| crystal | space group | system | functional | remark | result |
|---|---|---|---|---|---|
| α-quartz SiO2 | - | nearest-neighbor B_Si–P_Si pair, charge 0, C1 symmetry, local vibrational mode: the highest of 6 | HSE06 at r2SCAN's lattice | its lab check passed, but had no case like this | harmonic wavenumber 1357 cm-1 |
| tetragonal Si2 W1 | I4/mmm, No. 139 | B_i | r2SCAN + defect scattering theory | not checked against measurements; only the initial slope, as a whole at.% may add far less; may not be converged with the cell's size | residual resistivity in the dilute limit (averaged over directions) 66.8 μΩ cm per at.%; residual resistivity in the dilute limit (along a) 65.6 μΩ cm per at.%; residual resistivity in the dilute limit (along c) 69.1 μΩ cm per at.% |
| As1 In1 | - | Pt_In | HSE06 hybrid DFT | - | distance from the Pt atom to its nearest neighbour, As (charge +1) 2.41 Å; displacement of the Pt atom from the lattice site (charge +1) 0.16 Å; distance from the Pt atom to its nearest neighbour, As (charge 0) 2.44 Å; displacement of the Pt atom from the lattice site (charge 0) 0.10 Å |
| gas-phase dissociation AcOMe → CH3OC(O)CH2 + H | - | parent molecule: methyl acetate | PBE0-D3(BJ)//ωB97X-D3(BJ) | not checked against measurements | bond dissociation energy at 0 K 4.04 eV |
| hydrogen interstitial (H_i) in amorphous InGaZnO4 | - | net charge +1, hydroxide with Zn–O = 1.94 and 2.14 Å, In–O = 2.14 Å, shortest noncovalent H···O distance 1.79 Å | r2SCAN meta-GGA | a learned potential made the glass; this method's wavenumbers just missed their lab check | harmonic O-H stretch wavenumber 3304 cm-1; O-H bond length 0.986 Å; Bader charge of H 0.61 e |
| wurtzite GaN alloyed with Zn and Zr at 8.33% and 8.33% of the cation sites, respectively | - | film orientation (0001), 0% biaxial strain, Ga40Zn4Zr4N48 simulation cell, one quasi-random structure | DFT-LDA | not checked against measurements | lattice constant a 3.197 Å; lattice constant c 5.156 Å |
| single Mg atom on freestanding 1T-HfS2 monolayer with two S vacancies at nearest sites on opposite faces | - | - | rev-vdW-DF2 on r2SCAN+rVV10 geometries | not checked against measurements | barrier to pass through the sheet from where it lands 1.73 eV |
| S substituting for Al at the Σ3 (111)[1-10] symmetric tilt grain boundary in CsCl-type RuAl | - | 6.49 solute atoms per nm² | PBEsol + Landauer transport | the same calculation in r2SCAN missed its lab check on pure metals' clean boundaries; may not be converged | specific resistance added to the clean boundary's 0.24 fΩ m²; specific resistance 1.74 fΩ m²; mean electron reflection probability 70.6 %; Landauer conductance per area 0.4065 ×10¹⁵ S/m² |
| Ti(N(CH3)2)(NH)* → Ti(NH)* + N(CH3)2* on the N/Ti-terminated TiN(100) surface | - | - | rev-vdW-DF2 | an earlier saddle may be higher | Ti-C distance in the transition state (breaking bond) 3.06 Å; magnitude of the transition state's imaginary frequency (rigid slab) 21 cm-1; net Bader charge on the adsorbate in the transition state -0.42 e; zero-point correction to the forward barrier -0.08 eV |
| Mg1 O1 | - | nearest-neighbor B_Mg–B_Mg pair, most favourable atomic arrangement for each defect charge | HSE06 hybrid DFT | not checked against measurements | change in formation energy at a hydrostatic volume change of -1.5% (charge 0) 43 meV; change in formation energy at a hydrostatic volume change of +1.5% (charge 0) -49 meV; change in formation energy at -2% biaxial strain in the (001) plane in the most favourable orientation (charge 0) 24 meV; change in formation energy at +2% biaxial strain in the (001) plane in the most favourable orientation (charge 0) -153 meV; change in formation energy at -1% strain under uniaxial stress along [110] in the most favourable orientation (charge 0) -90 meV; change in formation energy at +1% strain under uniaxial stress along [110] in the most favourable orientation (charge 0) -122 meV |
| single MoS2 sheet | - | one impact of a neutral 15 eV Ar atom, incident along the normal, aimed at a point 0.1 Å from the highest atom, which is S, on a line that passes 0.10 Å from S at the top and 1.73 Å from Mo 1.6 Å below the top, slab at 0 K, at the moment of the greatest force on the projectile | RPBE on r2SCAN geometries | not checked against measurements; one trajectory, not a mean | potential energy (relative to the slab at rest and the projectile far away) 7.86 eV |
| wurtzite Al0.67Sc0.33N(0001) capacitor with short-circuited Mo(110) electrodes | - | 8 cation planes thick, ordered alloy with zigzag chains of the rarer cation, bcc Mo strained to fit the film, abrupt single-domain model, with 2/3 N added for each outermost cation at its top interface, polarized away from the top interface | HSE06 band edges on the r2SCAN+rVV10 line-up | this method missed its lab check; an electrode reconstructed | electron barrier (interface that the polarization points away from) 2.12 eV; electron barrier (interface that the polarization points toward) 1.70 eV; hole barrier (interface that the polarization points away from) 2.01 eV; hole barrier (interface that the polarization points toward) 2.43 eV |
| cubic Co1 Si1 | P213, No. 198 | suspended (100)-oriented film, 1.1 nm in thickness,, thickness: 20 atomic layers, both terminations: Co/Si, cut 0.87 Å above the next Co/Si layer, top-face adsorbate: H (ordered, 5.2 atoms/nm²), T: 300 K, current: in-plane <100> axis of lower conductance | RPBE on rescaled r2SCAN geometries | not checked against measurements; functionals differ widely on its moments | ballistic conductance per width 3.42 G₀/nm; ballistic conductance per cross-sectional area 0.238 ×10¹⁵ S/m²; ratio to the bulk's ballistic conductance per area 3.16; ratio to the bulk's conductivity (at the same constant relaxation time) 2.38; share of the ballistic conductance in the majority spin channel 53 %; ratio to the clean film's ballistic conductance (along the same crystal direction) 0.857 |
| CH3NC(CH2)NCH(ads) → CH3NCCH2(ads) + HCN(ads) on Ru(10-11) | - | - | optB88-vdW//rev-vdW-DF2 | not checked against measurements | reaction energy (each species adsorbed separately) -0.99 eV |
| ZrO2 with the monoclinic P21/c structure and 12.5% cationic substitution by Ce | - | epitaxial constraint: polar phase (001), biaxial strain 0%, orientation of lowest energy for this phase, 1 SQS, Zr28Ce4O64 | HSE06 on r2SCAN+rVV10 geometries | not checked against measurements | computed band gap (counting any defect levels) 4.1 eV |
| HCOOH adsorbed on Ir(111) | - | - | detailed balance with unit sticking on r2SCAN+rVV10//rev-vdW-DF2 | the same calculation in rev-vdW-DF2 missed its lab check on binding energies | log10 of the desorption rate constant in s⁻¹ (200 °C) 6.8; log10 of the desorption rate constant in s⁻¹ (300 °C) 8.5; log10 of the desorption rate constant in s⁻¹ (400 °C) 9.6 |
| AlB2-type ScB2 | - | - | r2SCAN meta-GGA | not checked against measurements | share of the projected density of states at the Fermi level (Sc s orbitals) 2 %; share of the projected density of states at the Fermi level (Sc p orbitals) 1 %; share of the projected density of states at the Fermi level (Sc d orbitals) 69 %; share of the projected density of states at the Fermi level (B s orbitals) 1 %; share of the projected density of states at the Fermi level (B p orbitals) 28 % |
| NiAl(110) (clean surface) | - | Cl atom (bonded to B, and to Al of the surface; one of 2 alike) of intact adsorbed BCl3, areal coverage of 1.08 per square nanometer | r2SCAN+rVV10 | - | bond length Cl-B 1.99 Å; bond length Cl-Al (to the surface) 2.38 Å; height above the adsorbate-free surface's top heavy atom 2.5 Å |
| clean (110) facet of W | - | reaction Hf(NMe2)4 → C8H23HfN4* + H* (by C-H scission; Hf(NMe2)4 = tetrakis(dimethylamido)hafnium) at a full inhibitor layer of 1,3-diisopropylimidazol-2-ylidene (bound by IiPr → C9H15N2* + ½ H2; 1.3 per nm²), less one molecule per cell,, 1.48 nm² slab cell, gas phase at 10 Pa | transition-state theory on optB88-vdW//r2SCAN+rVV10 | not checked against measurements; an unconfirmed saddle; its electronic state is in doubt; with estimated vibrations | Arrhenius activation energy of the reaction from the adsorbed state (250 °C) 0.40 eV; log10 of the rate constant of the reaction from the adsorbed state in s⁻¹ (250 °C) 9.3; log10 of the reverse rate constant in s⁻¹ (250 °C) 3.2; log10 of the reaction probability per collision (250 °C) 0.0 |
| reaction NiCp2* → Ni(Cp)* + (Cp)* on Ni/Si-terminated NiSi(111) precovered with 1.9 (Cp) per nm² | - | 1.54 nm² surface supercell | RPBE//rev-vdW-DF2 | DFT didn't follow the whole path; the clean surface's value is doubtful | energy of the transition state less that on the clean surface, both relative to the gas 0.84 eV |
| HfCp(NMe2)3 adsorbed on Ge(100)-(2×1), with one Cl on each dimer atom | - | molecular adsorbate, areal density 0.78 nm⁻² | r2SCAN+rVV10 | the gap nearly closes, so it's sensitive to the cell and method; at best metastable, as a reacted form is lower in r2SCAN+rVV10 | deformation energy of the surface 0.02 eV; deformation energy of the adsorbate 0.04 eV; interaction energy of the deformed adsorbate and surface -0.68 eV; nonlocal dispersion term of the adsorption energy -0.47 eV |
| the aqueous cleavage of the Si-Si bond of SiH(SiH3)(OH)-SiH3 (a cluster model of silicon) by water | - | 3 further explicit waters, in pure water, associative path | DLPNO-CCSD(T)/CBS//B3LYP-D4 plus ωB97M-V/SMD solvation | this method missed its lab check | Gibbs energy of the reactant complex relative to the separated reactants (25 °C) 15.8 kJ/mol; Gibbs energy of the first intermediate relative to the separated reactants (adduct, 25 °C) 105.9 kJ/mol; Gibbs energy of the second transition state relative to the separated reactants (Si-Si breaks, 25 °C) 114.3 kJ/mol; Gibbs energy of the second intermediate relative to the separated reactants (with the bond broken and a new group on the center, 25 °C) 96.2 kJ/mol; Gibbs energy of the third transition state relative to the separated reactants (H transfer, 25 °C) 103.8 kJ/mol; Gibbs energy of the product complex relative to the separated reactants (25 °C) -79.1 kJ/mol |
| a-HfO2 slab with 6.7 surface OH per nm² | - | reaction O-H* + Ru(tmm)(CO)3 → O-Ru(CO)3(tmm·H)* (Ru(tmm)(CO)3 = tricarbonyl(trimethylenemethane)ruthenium) at a full inhibitor layer of ethanol (bound by EtOH + OH* → C2H5O* + H2O; 5.9 per nm²), less one molecule per cell,, 1.19 nm² slab cell, gas phase at 10 Pa | transition-state theory on HSE06-D3(BJ)//r2SCAN+rVV10 | not checked against measurements; from a constrained structure, not a true saddle; one patch of a glass that a learned potential made; the product can fall back, so it assumes a further step that takes 1 s; with estimated vibrations | log10 of the net rate per site in s⁻¹, ignoring competing reactions (150 °C) -31.3; log10 of the net rate per site in s⁻¹, ignoring competing reactions (250 °C) -28.1; log10 of the net rate per site in s⁻¹, ignoring competing reactions (350 °C) -25.9 |
| gaseous RuH(PF3)4⁺ | - | singlet, cation of: hydridotetrakis(trifluorophosphine)ruthenium | ωB97X-D3(BJ) | - | zero-point energy 1.474 eV |
| polar orthorhombic (Pca21) HfO2 with Zr on 75% of the cation sites, with the dopants filling adjacent cation planes in turn, normal to the polar phase's b axis | - | stress-free, Zr24Hf8O64 cell | HSE06 hybrid DFT | not checked against measurements | mean optical permittivity 4.62 |
| β-Si3N4(0001) with 6.0 OH and 6.0 NH per nm², carrying the product of Mo(CO)6 → Mo(CO)5* + CO | - | reaction Mo(CO)5* + H2 → Mo(CO)4(H2)* + CO, 1.50 nm² surface unit cell | r2SCAN+rVV10 | not checked against measurements; the ligand could probably leave far faster unaided; the slab has a lower form | activation barrier (from the adsorbed state) 1.25 eV; transition-state energy (relative to the separated reactants) 1.17 eV |
| bare Rh(111) | - | ordered monolayer of the thiol C12H26S (R-SH → RS* + ½ H2, R = dodecyl), 4.02 molecules per nm², 1 per cell | r2SCAN+rVV10 on rev-vdW-DF2 geometries | not checked against measurements | reaction energy per molecule (from the uncoated surface and the gas, negative if favourable) -3.18 eV; work function of the uncoated surface 5.24 eV |
| diamond cubic Si | Fd-3m | interstitial Si, charge -1, spin 1/2, about C2v symmetry, nucleus: Si with 4 Si at 2.35 to 2.36 Å, 5.99 Å from the atom with the most spin, mean of 4 alike | r2SCAN on HSE06 geometries | probably depends on the cell's size; sensitive to the k-mesh; the isotropic part lacks core polarization | isotropic ²⁹Si hyperfine coupling a -8.27 MHz; axial ²⁹Si hyperfine coupling b (A∥ = a + 2b) 0.11 MHz |
| aqueous cleavage of the P-O bond of PO(OH)2-OSi(OH)3 (a cluster model of phosphosilicate glass) by HF with H3O⁺ | - | associative route in 1 M pre-associated etchant with 3 extra explicit solvent waters | LC-ωPBE-D3(BJ)/SMD//B3LYP-D4 | this method missed its lab check; the change with temperature is unreliable | log10 of the Eyring rate per bond in s⁻¹ (80 °C, 1 mol/L of preassociated etchant) -3.8 |
| F_O defect in a-In-Ga-Zn-O with a cation ratio of In:Ga:Zn = 2:1:3 | - | O site with original O–In bond lengths of 2.15, 2.18, 2.22 and 2.28 Å, E_F at the CBM, referenced to ½F2 and ½O2 | HSE06 (relaxed in HSE06) | a learned potential made the glass; not checked against measurements; one site in one model | formation energy (charge +1) -1.38 eV |
| gas-phase reaction e + MoF2Cl2 → MoF2Cl + Cl⁺ + 2e | - | - | B2GP-PLYP-D3(BJ)//ωB97X-D3(BJ) | not checked against measurements | thermochemical threshold energy at 0 K 16.25 eV |
| Rh atom inserted into amorphous InGaZnO4 | - | q = +3, E_F = E_g/2 above the VBM, average of the lowest-energy sites of all cells | PBEsol on r2SCAN geometries | not checked against measurements; a learned potential made the glass | solution energy (against bulk Rh) -0.46 eV; solution energy (against a free Rh atom) -7.14 eV |